First-principles data

| crystal | space group | case | theory | remark | result |
|---|---|---|---|---|---|
| ligand redistribution AlH(CH<sub>3</sub>)<sub>2</sub>(g) + Si<sub>2</sub>H<sub>6</sub>(g) → AlH<sub>2</sub>(CH<sub>3</sub>)(g) + CH<sub>3</sub>SiH<sub>2</sub>SiH<sub>3</sub>(g) | - | - | CCSD(T)//ωB97X-D3(BJ) | not checked against measurements | activation enthalpy at 298 K (from separated reactants, singlet path) 91.7 kJ/mol |
| Sc-substituted wurtzite AlN (33.3% cation-site substitution) | - | (0001) film, biaxial strain ε = -1%, one quasi-random cation arrangement in an Al<sub>32</sub>Sc<sub>16</sub>N<sub>48</sub> cell | r2SCAN+rVV10 | - | volume per cation site 22.83 Å³; c/a ratio 1.566; mean internal parameter u 0.3894; mean in-plane stress (positive if tensile) -3.1 GPa |
| monoclinic HfO<sub>2</sub> | - | H<sub>i</sub>-F<sub>i</sub> associate, charge -1, spin 1/2, about C1 symmetry, nucleus: H with 1 O at 0.97 Å and 1 Hf at 2.42 Å, part of the defect, 2.42 Å from the atom with the most spin | PBEsol on HSE06 geometries | this charge is never the stable one | isotropic ¹H hyperfine coupling a 9.89 MHz; axial ¹H hyperfine coupling b (A∥ = a + 2b) 1.54 MHz; net spin on the atom (in its Voronoi cell) 0.013 electrons |
| bare (0001)-oriented ruthenium surface | - | ordered monolayer of the phosphonic acid C4H11O3P (R-PO(OH)2 → RPO3H* + ½ H2, R = butyl), grafting density 3.97 molecules/nm², 1 per simulation cell | optB88-vdW on rev-vdW-DF2 geometries | not checked against measurements; noisy by about 0.05 eV | work function of the uncoated surface 5.32 eV |
| Al–amidinate bond cleavage in Al(CH<sub>3</sub>CH(CH<sub>2</sub>)CH<sub>3</sub>)(Me-amd)* yielding Al(CH<sub>3</sub>CH(CH<sub>2</sub>)CH<sub>3</sub>)* + Me-amd* on Al<sub>3</sub>Sc(111) with Al/Sc termination | - | Me-amd: N,N'-dimethylacetamidinate | harmonic transition-state theory on RPBE//rev-vdW-DF2 | DFT didn't follow the whole path | log10 of the forward rate constant in s⁻¹ (200 °C) 5.1; log10 of the forward rate constant in s⁻¹ (300 °C) 6.2; log10 of the forward rate constant in s⁻¹ (400 °C) 7.0; log10 of the backward rate constant in s⁻¹ (300 °C, per site at unit coverages) 10.9 |
| Si<sub>2</sub>N<sub>2</sub>O | Cmc2<sub>1</sub>, orthorhombic | Sb<sub>Si</sub>, lowest-energy configuration for each charge state | r2SCAN | not checked against measurements | lowest principal value of the elastic dipole (positive if it expands the crystal) (charge +1, Fermi level at the valence band top) 3.8 eV; middle principal value of the elastic dipole (positive if it expands the crystal) (charge +1, Fermi level at the valence band top) 5.3 eV; highest principal value of the elastic dipole (positive if it expands the crystal) (charge +1, Fermi level at the valence band top) 7.2 eV |
| acetylacetone (enol) adsorbed on Ge(100)-(2×1), with one H on each dimer atom | - | molecularly adsorbed at 0.78 per nm² | ωB97M-V//r2SCAN+rVV10 | not checked against measurements | adsorption energy (negative if bound) -0.60 eV |
| amorphous mixed oxide of indium, gallium and zinc in the atomic proportions 3:1:1 | - | O atom (bonded to 2 In and 2 Ga at 1.93 to 2.30 Å), non-defective cell, melt-quench realization 3 | HSE06 on r2SCAN geometries | such values missed their lab check; a learned potential made the glass | quadrupole coupling C_Q of ¹⁷O -2.15 MHz |
| InGaZnO<sub>4</sub> in a low-density amorphous state at 5.53 g/cm³ | - | Zn atom (bonded to 4 O at 1.89 to 2.02 Å), non-defective cell, melt-quench realization 7 | HSE06 on r2SCAN geometries | such values missed their lab check; a learned potential made the glass | quadrupole coupling C_Q of ⁶⁷Zn 30.7 MHz |
| non-crystalline Ga-Zn oxide of metal composition Ga:Zn = 2:1 | - | O atom (bonded to 3 Ga at 1.80 to 2.17 Å), non-defective cell, melt-quench realization 1 | r2SCAN with semicore states | such values missed their lab check; a learned potential made the glass | quadrupole coupling C_Q of ¹⁷O 5.37 MHz |
| initially bare Si0.5Ge0.5(100), with buckled dimers (p(2×2)), after adsorbing 8.2 F per nm² | - | reaction F(g) → F(surface), A = 1.23 nm² per surface cell | HSE06//r2SCAN+rVV10 | r2SCAN+rVV10 missed its lab check on metals; a rebuilt layer, which a real surface needn't reach; one random arrangement of the alloy | mean reaction energy (from zero up to this coverage) -5.17 eV |
| wurtzite GaN doped with Ca on 12.5% of cation sites and charge-compensated by vacancies on 4.17% of the N sites | - | fully relaxed, single Ga<sub>42</sub>Ca<sub>6</sub>N<sub>46</sub> SQS | PBEsol | not checked against measurements | lattice constant a 3.256 Å; lattice constant c 5.218 Å |
| amorphous hydrogenated silicon with 10 at.% hydrogen content (simulated as H<sub>12</sub>Si<sub>108</sub>) | - | one H2O molecule, lowest-energy site in one cell, centered 2.69 Å from the nearest atom of the pristine glass, shortest H–H contact 1.89 Å | PBE0-D3(BJ) on r2SCAN+rVV10 geometries | not checked against measurements; a learned potential made the glass; for the intact gas, which may also react with the glass | solution energy (from the free gas, negative if bound) -0.44 eV |
| amorphous mixed oxide of indium, gallium and zinc in the atomic proportions 2:1:1 | - | In atom (bonded to 5 O; 2.61 Å from the defect) at interstitial H (charge -1; as a hydroxyl; nearest metals Zn at 2.5 Å, Zn at 2.6 Å, In at 2.6 Å, In at 2.8 Å and Ga at 2.8 Å) | HSE06 on r2SCAN geometries | such values missed their lab check, which had only other elements; a learned potential made the glass; metals trap two of the electrons, and in HSE06 such forms are almost never as stable as charge +1; includes a lasting rearrangement of the glass | quadrupole coupling C_Q of ¹¹⁵In -156 MHz |
| (2×1)-reconstructed Si(100) surface with each dimer capped by one NH<sub>2</sub> and one H and all NH<sub>2</sub> on the same side of the row | - | band of the Si-N stretch of NH2 bonded to Si (mixed with the motion of the slab's own bonds; one mode per cell) at the reacting site before the step N-H* + SiMe3(NMe2) → N-SiMe3* + HNMe2, A<sub>cell</sub> = 1.2 nm² | PBEsol | not checked against measurements; rough, from few k-points | infrared intensity (per cell, summed over both in-plane directions) 38 km/mol |
| gaseous phenol | - | C atom (bonded to O and 2 C), isolated molecule | r2SCAN on r2SCAN+rVV10 geometries | - | Bader charge of C (ground state) 0.47 e; Bader charge of C (with the core hole, counting its charge) -0.65 e |
| gas-phase reaction PtCl2 → PtCl + Cl | - | - | r2SCAN-D4//PBE0-D3(BJ) | not checked against measurements; spin-orbit coupling is treated only roughly; the program warned about an electronic state | bond dissociation enthalpy at 298 K 380.1 kJ/mol |
| the fourth transition state in the aqueous cleavage of the Si-O bond of Si(OH)2F-OSi(OH)3 (a cluster model of SiO2) by NH3 | - | 3 further explicit waters, etchant at 1 mol/L, associative path; at this point: Si-O breaks | ωB97M-V/SMD//B3LYP-D4 | - | Si-O Wiberg bond order (bond to the leaving group) 0.15; intrinsic atomic orbital charge on the central Si 1.88 e; intrinsic atomic orbital charge on the leaving O -0.89 e |
| wurtzite Al<sub>0.67</sub>Sc<sub>0.33</sub>N(0001) thin-film capacitor with its top and bottom Pt(111) electrodes shorted together | - | 8 cation planes thick, ordered alloy with zigzag chains of the rarer cation, fcc Pt strained to fit the film, abrupt single-domain model, with 1/3 H added for each outermost cation at its top interface, polarized toward the top interface | HSE06 band edges on the r2SCAN+rVV10 line-up | this method missed its lab check | electron barrier (interface that the polarization points away from) 2.22 eV; electron barrier (interface that the polarization points toward) 2.48 eV; hole barrier (interface that the polarization points away from) 2.04 eV; hole barrier (interface that the polarization points toward) 1.78 eV |
| surface reaction MoO<sub>2</sub>Br<sub>2</sub>(ads) + Al(ads) → MoO<sub>2</sub>Br(ads) + AlBr(ads) on Mo(111) | - | - | optB88-vdW//rev-vdW-DF2 | the same calculation in rev-vdW-DF2 missed its lab check | activation barrier from the separately adsorbed reactants 0.77 eV |
| the reaction Al(CH2CHCH2)I* → AlI* + CH2CHCH2* on Al/Rh-terminated RhAl(110) | - | - | rev-vdW-DF2 | this method missed its lab check | activation barrier from the adsorbed reactant 0.33 eV |
| α-cristobalite SiO<sub>2</sub>(101) surface with 4.9 single silanol groups per nm² | - | reacted Hf(OiPr)4 (turned into C12H29HfO4 (with H from the slab, on O)), areal coverage of 0.61 per square nanometer | r2SCAN on r2SCAN+rVV10 geometries | other products may be lower | shift of the vacuum level by the adsorbate (relative to the adsorbate-free surface) -0.37 eV |
| dissociative electron attachment to gas-phase MoO<sub>2</sub>Cl<sub>2</sub> yielding O⁻ and MoOCl<sub>2</sub> | - | - | r2SCAN-D4//ωB97X-D3(BJ) | not checked against measurements | thermochemical threshold energy at 0 K 4.91 eV |
| F atom elimination from TaF<sub>4</sub>Cl upon gas-phase electron capture to leave the TaF<sub>3</sub>Cl⁻ anion | - | - | ωB97M-V//ωB97X-D3(BJ) | not checked against measurements | thermochemical threshold energy at 0 K 3.84 eV |